DFT results

a-HfSiO4, reaction Si-O + NH3 → Si-NH2 + H-O of one molecule with one Si-O bond, one site chosen for a low-lying TS, d(Si–O) = 1.6 Å, ∠Si–O–Si = 130°, 4 O on the attacked Si, 2 Si on the leaving O
functional: rev-vdW-DF2 on r²SCAN+rVV10 geometries
remark: not checked against measurements; a learned potential made the glass; other bonds change too; the search is unsure in glasses with a metal
energy of the molecule beside the bond before it reacts (relative to the free gas and the empty glass): -1.10 eV

amorphous TiO2, reaction Ti-O + CH3OH → Ti-OCH3 + H-O of one molecule with one Ti-O bond, at one 1.93 Å bond picked for a low product, with the attacked Ti bonded to 5 O, and the leaving O to 2 Ti at an angle of 155° to the bond
functional: PBE0-D3(BJ) on r²SCAN+rVV10 geometries
remark: not checked against measurements; a learned potential made the glass; other bonds change too; the search is unsure in glasses with a metal; includes a lasting rearrangement of the glass
energy of the molecule beside the bond before it reacts (relative to the free gas and the empty glass): -0.22 eV

a-LaAlO3, reaction Al-O + NH3 → Al-NH2 + H-O of one molecule with one Al-O bond, single typical site, bond length 1.76 Å, target Al coordination: 4 O, leaving O coordination: 2 Al and 1 La, angles to the bond at O: 120°, 134°
functional: rev-vdW-DF2 on r²SCAN+rVV10 geometries
remark: not checked against measurements; a learned potential made the glass; other bonds change too; the search is unsure in glasses with a metal
energy of the molecule beside the bond before it reacts (relative to the free gas and the empty glass): 1.88 eV

a-ZnSnO3, reaction Sn-O + NH3 → Sn-NH2 + H-O of one molecule with one Sn-O bond, one site chosen for a low-lying TS, bond length 1.96 Å, attacked Sn neighbors: 5 O, leaving O neighbors: 1 Sn + 2 Zn, angles to the bond: 110°, 112°
functional: rev-vdW-DF2 on r²SCAN+rVV10 geometries
remark: not checked against measurements; a learned potential made the glass; other bonds change too; the search is unsure in glasses with a metal; includes a lasting rearrangement of the glass
energy of the molecule beside the bond before it reacts (relative to the free gas and the empty glass): 0.69 eV

BPSG dielectric containing three boron and two phosphorus atoms per 14 silicon atoms (represented by Si28B6P4O75), reaction P-O + HCl → P-Cl + H-O of one molecule with one P-O bond, at one 1.57 Å bond of the attacked PO4 unit, selected for low transition-state energy, the leaving O bridging 1 P and 1 Si at an angle of 151°
functional: r²SCAN+rVV10
remark: not checked against measurements; the glass is a bond-switching model
energy of the molecule beside the bond before it reacts (relative to the free gas and the empty glass): -0.51 eV

amorphous hydrogenated silicon carbonitride (a-SiCN:H) containing 21 at.% hydrogen (Si46N32C26H28 model), reaction Si-H + HBr → Si-Br + H2 of one molecule with one Si-H bond, one representative site, reacting bond 1.5 Å, attacked Si coordinated by H (1.50 Å) and 3 C (1.82, 1.84, 1.88 Å), leaving H by 1 Si
functional: rev-vdW-DF2 on r²SCAN+rVV10 geometries
remark: not checked against measurements; the glass is a bond-switching model; other bonds change too; this glass's gap and easiest reactions may be those of defects
energy of the molecule beside the bond before it reacts (relative to the free gas and the empty glass): 0.92 eV

a-ZrO2, reaction Zr-O + H2S → Zr-SH + H-O of one molecule with one Zr-O bond, a single typical 2.04 Å bond between the attacked Zr (bound to 6 O) and the leaving O (bound to 3 Zr, angles to the bond 106° and 142°)
functional: PBE0-D3(BJ) on r²SCAN+rVV10 geometries
remark: not checked against measurements; a learned potential made the glass; other bonds change too; the search is unsure in glasses with a metal
energy of the molecule beside the bond before it reacts (relative to the free gas and the empty glass): 1.97 eV

amorphous hydrogenated carbon (a-C:H) containing 36 at.% hydrogen (C96H54 model), reaction C=C + HBr → C(Br)-CH of one molecule with one C=C bond, at one 1.34 Å bond picked for a low transition state, with the attacked C bonded to 3 C, and the double bond's other C to 1 H and 2 C at angles of 119° and 126° to the bond
functional: r²SCAN+rVV10
remark: not checked against measurements; the glass is a bond-switching model
energy of the molecule beside the bond before it reacts (relative to the free gas and the empty glass): -0.11 eV

amorphous InGaZnO4, reaction Zn-O + H2 → Zn-H + H-O of one molecule with one Zn-O bond, at one 2.05 Å bond picked for a low transition state, with the attacked Zn bonded to 4 O, and the leaving O to 2 Ga and 2 Zn at angles of 99°, 113° and 126° to the bond
functional: r²SCAN+rVV10
remark: not checked against measurements; a learned potential made the glass; the search is unsure in glasses with a metal
energy of the molecule beside the bond before it reacts (relative to the free gas and the empty glass): -0.11 eV

a-As2Se3, reaction As-Se + NH3 → As-NH2 + H-Se of one molecule with one As-Se bond, for one representative 2.5 Å As–Se bond, attacked As coordinated by 3 Se, leaving Se by 2 As, As–Se–As angle 88°
functional: PBE0-D3(BJ) on r²SCAN+rVV10 geometries
remark: not checked against measurements; a learned potential made the glass
energy of the molecule beside the bond before it reacts (relative to the free gas and the empty glass): -0.08 eV

x = 1.75 composition of a-SiOₓ modeled by Si40O70, reaction Si-Si + HCl → Si-Cl + H-Si of one molecule with one Si-Si bond, single site chosen for a low-energy TS: bond length 2.35 Å, Si under attack bound to 3 O and 1 Si, departing Si bound to 3 O and 1 Si with angles of 105°, 112° and 116° to that bond
functional: r²SCAN on r²SCAN+rVV10 geometries
remark: not checked against measurements; the glass is a bond-switching model
energy of the molecule beside the bond before it reacts (relative to the free gas and the empty glass): -0.22 eV

Si-rich hydrogenated amorphous silicon nitride (a-SiN:H, 13 at.% H, Si52N56H16 supercell), reaction Si-H + HCl → Si-Cl + H2 of one molecule with one Si-H bond, representative Si–H bond (1.49 Å) at an Si with 1 H, 1 N and 2 Si neighbours, the leaving H having 1 Si neighbours
functional: r²SCAN+rVV10
remark: not checked against measurements; the glass is a bond-switching model
energy of the molecule beside the bond before it reacts (relative to the free gas and the empty glass): -0.10 eV

amorphous SnO2, reaction Sn-O + NH3 → Sn-NH2 + H-O of one molecule with one Sn-O bond, at one 2.07 Å bond picked as typical, with the attacked Sn bonded to 5 O, and the leaving O to 3 Sn at angles of 113° and 128° to the bond
functional: PBE0-D3(BJ) on r²SCAN+rVV10 geometries
remark: not checked against measurements; a learned potential made the glass; other bonds change too; the search is unsure in glasses with a metal; includes a lasting rearrangement of the glass
energy of the molecule beside the bond before it reacts (relative to the free gas and the empty glass): 1.40 eV

Si30B8O72 model of borosilicate glass with four B for every 15 Si, reaction Si-O + H2 → Si-H + H-O of one molecule with one Si-O bond, single site chosen for low TS energy, bond length: 1.62 Å, attacked Si coordination: 4 O, leaving O coordination: 1 B + 1 Si, bond angle at that O: 136°
functional: r²SCAN on r²SCAN+rVV10 geometries
remark: not checked against measurements; the glass is a bond-switching model
energy of the molecule beside the bond before it reacts (relative to the free gas and the empty glass): -0.04 eV

a-La2Si2O7, reaction Si-O + HCl → Si-Cl + H-O of one molecule with one Si-O bond, single typical site, bond length 1.69 Å, target Si coordination: 4 O, leaving O coordination: 2 Si and 1 La, angles to the bond at O: 90°, 135°
functional: rev-vdW-DF2 on r²SCAN+rVV10 geometries
remark: not checked against measurements; a learned potential made the glass; other bonds change too; the search is unsure in glasses with a metal; includes a lasting rearrangement of the glass
energy of the molecule beside the bond before it reacts (relative to the free gas and the empty glass): 3.21 eV

amorphous GeO2, reaction Ge-O + HBr → Ge-Br + H-O of one molecule with one Ge-O bond, at one 1.76 Å bond picked as typical, with the attacked Ge bonded to 4 O, and the leaving O to 2 Ge at an angle of 116° to the bond
functional: PBE0-D3(BJ) on r²SCAN+rVV10 geometries
remark: not checked against measurements; a learned potential made the glass
energy of the molecule beside the bond before it reacts (relative to the free gas and the empty glass): -0.01 eV

a-La2O3, reaction La-O + H2 → La-H + H-O of one molecule with one La-O bond, a single typical 2.41 Å bond between the attacked La (bound to 7 O) and the leaving O (bound to 3 La, angles to the bond 104° and 122°)
functional: rev-vdW-DF2 on r²SCAN+rVV10 geometries
remark: not checked against measurements; a learned potential made the glass; other bonds change too; the search is unsure in glasses with a metal; includes a lasting rearrangement of the glass
energy of the molecule beside the bond before it reacts (relative to the free gas and the empty glass): 0.56 eV

a-GeSe2, reaction Se-Se + H2S → Se-SH + H-Se of one molecule with one Se-Se bond, d(Se–Se) = 2.35 Å for a single typical bond, attacked Se: 1 Se, 1 Ge, leaving Se: 1 Se, 1 Ge, 94° to the bond
functional: PBE0-D3(BJ) on r²SCAN+rVV10 geometries
remark: not checked against measurements; a learned potential made the glass
energy of the molecule beside the bond before it reacts (relative to the free gas and the empty glass): -0.46 eV

P-doped silica glass (PSG, atomic P/Si = 1/8, Si32P4O74 supercell), reaction Si-O + H2S → Si-SH + H-O of one molecule with one Si-O bond, for one representative 1.62 Å Si–O bond, attacked Si coordinated by 4 O, leaving O by 2 Si, Si–O–Si angle 148°
functional: r²SCAN+rVV10
remark: not checked against measurements; the glass is a bond-switching model
energy of the molecule beside the bond before it reacts (relative to the free gas and the empty glass): 0.75 eV

a-Na2Si2O5, reaction Na-O + NH3 → Na-NH2 + H-O of one molecule with one Na-O bond, at one typical 2.28 Å bond of the attacked NaO5 unit, leaving-group O attached to 1 Si and 3 Na, its other bonds at 86°, 99° and 134° to this one
functional: r²SCAN on r²SCAN+rVV10 geometries
remark: not checked against measurements; a learned potential made the glass; other bonds change too; the search is unsure in glasses with a metal; includes a lasting rearrangement of the glass
energy of the molecule beside the bond before it reacts (relative to the free gas and the empty glass): 0.31 eV

a-Al2SiO5, reaction Si-O + H2 → Si-H + H-O of one molecule with one Si-O bond, single typical site, bond length 1.62 Å, target Si coordination: 5 O, leaving O coordination: 1 Si and 2 Al, angles to the bond at O: 93°, 132°
functional: PBE0-D3(BJ) on r²SCAN+rVV10 geometries
remark: not checked against measurements; a learned potential made the glass; the search is unsure in glasses with a metal
energy of the molecule beside the bond before it reacts (relative to the free gas and the empty glass): 0.15 eV

a-Ga2O3, reaction Ga-O + NH3 → Ga-NH2 + H-O of one molecule with one Ga-O bond, a single typical 1.88 Å bond between the attacked Ga (bound to 4 O) and the leaving O (bound to 3 Ga, angles to the bond 123° and 136°)
functional: r²SCAN+rVV10
remark: not checked against measurements; a learned potential made the glass; other bonds change too; the search is unsure in glasses with a metal
energy of the molecule beside the bond before it reacts (relative to the free gas and the empty glass): 0.47 eV

a-SrTiO3, reaction Sr-O + NH3 → Sr-NH2 + H-O of one molecule with one Sr-O bond, at one typical 2.5 Å bond of the attacked SrO8 unit, leaving-group O attached to 1 Ti and 3 Sr, its other bonds at 94°, 106° and 114° to this one
functional: r²SCAN on r²SCAN+rVV10 geometries
remark: not checked against measurements; a learned potential made the glass; other bonds change too; the search is unsure in glasses with a metal
energy of the molecule beside the bond before it reacts (relative to the free gas and the empty glass): 1.04 eV

a-HfAl2O5, reaction Hf-O + H2 → Hf-H + H-O of one molecule with one Hf-O bond, at one representative 2.11 Å Hf–O bond, attacked Hf coordinated by 7 O, leaving O by 2 Al and 1 Hf at 100° and 101° to that bond
functional: PBE0-D3(BJ) on r²SCAN+rVV10 geometries
remark: not checked against measurements; a learned potential made the glass; other bonds change too; the search is unsure in glasses with a metal
energy of the molecule beside the bond before it reacts (relative to the free gas and the empty glass): 0.87 eV

a-SiOC (9 at.% C, H-free, Si42C10O64 supercell), reaction Si-O + CH3OH → Si-OCH3 + H-O of one molecule with one Si-O bond, for one representative 1.63 Å Si–O bond, attacked Si coordinated by 4 O, leaving O by 2 Si, Si–O–Si angle 134°
functional: r²SCAN on r²SCAN+rVV10 geometries
remark: not checked against measurements; the glass is a bond-switching model
energy of the molecule beside the bond before it reacts (relative to the free gas and the empty glass): -0.28 eV

non-crystalline SiO2 with 1 mol of OH per 6 mol of Si (simulation cell Si36O75H6), reaction Si-OH + HBr → Si-Br + H2O of one molecule with one Si-OH bond, local environment of one typical 1.61 Å bond: 4 O around the attacked Si, 1 H and 1 Si on the leaving O, whose remaining bond makes 121° with that bond
functional: r²SCAN on r²SCAN+rVV10 geometries
remark: not checked against measurements; the glass is a bond-switching model; includes a lasting rearrangement of the glass
energy of the molecule beside the bond before it reacts (relative to the free gas and the empty glass): -0.12 eV

a-MgSiO3, reaction Mg-O + NH3 → Mg-NH2 + H-O of one molecule with one Mg-O bond, a single bond of length 1.91 Å selected for low TS energy, target Mg bound to 5 O, departing O bound to 1 Si plus 2 Mg at 88° and 170° from the bond
functional: r²SCAN on r²SCAN+rVV10 geometries
remark: not checked against measurements; a learned potential made the glass; other bonds change too; the search is unsure in glasses with a metal
energy of the molecule beside the bond before it reacts (relative to the free gas and the empty glass): -0.94 eV